DFT results

When Nb₂SnC MAX phase is calculated with r2SCAN, the Re(ε) at 633 nm is -2.9 and the imaginary part of the relative permittivity at 633 nm is 16.

We ran r2SCAN on MgAu14Ga [P4/mmm] and found that its average interband dielectric loss factor ε″ over the 800–2500 nm band is 27.

When LaRh [Pnma, No. 62] is calculated with r2SCAN, the Re(ε) at 633 nm is -0.38 and the imaginary part of the relative permittivity at 633 nm is 29.

We ran r2SCAN on SrAgAuZn [R3m, No. 160] and found that its occupation n_4d per Ag atom is 9.9, its centre of gravity of the occupied Ag 4d states with respect to the Fermi energy is -5.21 eV, its occupation n_5d per Au atom is 9.8, its centre of gravity of the occupied Au 5d states with respect to the Fermi energy is -4.85 eV, its occupation n_3d per Zn atom is 10 and its centre of gravity of the occupied Zn 3d states with respect to the Fermi energy is -7.63 eV.

We ran r²SCAN+rVV10 on C₂₄H₁₀Br₂F₈N₄ [P-1, No. 2] and found that its average net Bader charge per C atom is 0.33 e, its average net Bader charge per H atom is 0.07 e, its average net Bader charge per N atom is -0.88 e, its average net Bader charge per Br atom is 0.11 e and its average net Bader charge per F atom is -0.68 e.

We ran r²SCAN+rVV10 shifted to the HSE06 gap on Cs₂CaPaS₄ [P2/m, No. 10] and found that its theoretical optical absorption onset relative to E_g is 0.35 eV, its threshold energy for direct absorption of 10 per micrometer is 4.69 eV, its optical absorption coefficient for vertical transitions at a wavelength of 589 nm is 0.41 per μm and its ideal PCE at 0.5 μm absorber thickness (direct transitions only) is 14.0 %.

When In₇Te₁₀ [R32, No. 155] is calculated with r²SCAN+rVV10, the electron mass m* in the basal (ab) plane is 1.3 m0 and the m_e* along c is 0.54 m0.

When PbTbCuSe₃ [Pnma, No. 62] is calculated with r2SCAN, the average atomic basin volume of lead from Bader analysis is 24.9 Å³, the average atomic basin volume of terbium from Bader analysis is 16.6 Å³, the average atomic basin volume of copper from Bader analysis is 14.3 Å³ and the average atomic basin volume of selenium from Bader analysis is 30.3 Å³.

We ran r2SCAN on Mn₂As₃ [C2/m, No. 12] and found that its stiffness matrix element C46 is -4.7 GPa.

When Hf₂ZrS [Cmcm, No. 63] is calculated with r2SCAN, the Fermi-level DOS projected onto Hf 5d orbitals (per eV per Hf atom) is 0.52, the Fermi-level DOS projected onto Zr 4d orbitals (per eV per Zr atom) is 0.59 and the Fermi-level DOS projected onto S 3p orbitals (per eV per S atom) is 0.034.

We ran r2SCAN on Zr₂W₃Si₄ [Pnma, No. 62] and found that its plasma frequency ω_p is 2.64 eV, its rms band velocity at the Fermi level is 2.99 ×10⁵ m/s, its λ × ρ_0 is 22.8 ×10⁻¹⁶ Ω m², its minimum plasma energy ħω_p is 1.91 eV, its maximum plasma frequency is 3.24 eV and its resistivity × MFP along the best axis is 14.9 ×10⁻¹⁶ Ω m².

As measured, SrC2 (I4/mmm) has a density of 3.19 g/cm³ (pycnometry). When SrC₂-II [C2/c, No. 15] is calculated with r2SCAN, the G is 15.9 GPa, the Young's modulus (Y) is 42.9 GPa, the Poisson's ratio ν is 0.35, the ρ_calc is 3.21 g/cc, the bulk modulus −V(∂P/∂V) is 46.9 GPa and the A_U is 5.8.